Computed values

## abstraction reaction Cu(iPr-amd) + O -> Cu(CH3CH(CH3)NC(CH3)NC(CH3)CH3) + OH (gas phase), iPr-amd: N,N'-diisopropylacetamidinate
ωB97X-D3(BJ) results
C–H bond distance (reacting bond, first reactant): 1.11 Å
Mayer bond index for the C-H bond that reacts in the first reactant: 0.90
q_Hirshfeld(Cu) in the first reactant: 0.36 e
Hirshfeld partial charge on C at the reaction center of the first reactant: -0.01 e